Simulation summary

Compound  Space group  Theory  Remark  Formation energy [eV/atom]
MgHf$_{5}$ intermetallic  P$\bar{6}$2m  SCAN  doubtful: it includes the strain energy of another functional's geometry  0.07
hafnium selenide (HfSe$_{3}$)  Cmcm  PET-OMAD-S (machine-learned potential)  doubtful: it includes the strain energy of another functional's geometry  -1.03
CuNi3Au3In3  P3m1  PBEsol  -  -0.09
calcium titanium tin oxide (Ca$_{2}$TiSnO$_{6}$)  Fm$\bar{3}$m  PBEsol  -  -2.67
zirconium niobium chromium nitride (Zr$_{2}$Nb$_{3}$CrN$_{6}$)  P3m1  OFR2  doubtful: it includes the strain energy of another functional's geometry  -1.36
Y2Co3RuGe4  P-4m2  PBEsol  -  -0.67
sodium ruthenium sulfide (NaRuS$_{3}$)  R$\bar{3}$  MACE-MPA-0 (machine-learned potential)  -  -0.41
Sc$_{2}$SbPO$_{6}$  R3m  PBEsol  -  -2.54
Bi₄SSeTe₄  Cm, monoclinic  HSE06+D3(BJ)  doubtful: it includes the strain energy of another functional's geometry  -0.28
CdTiP$_{2}$O$_{8}$  C2/m  RPA@r2SCAN  -  -2.44
calcium cadmium molybdenum oxide (CaCdMo$_{2}$O$_{8}$)  I$\bar{4}$  vdW-DF-C09  doubtful: it includes the strain energy of another functional's geometry  -2.37
titanium chromium germanide (Ti$_{3}$CrGe$_{4}$)  R$\bar{3}$m  SCAN+rVV10  doubtful: it includes the strain energy of another functional's geometry  -0.39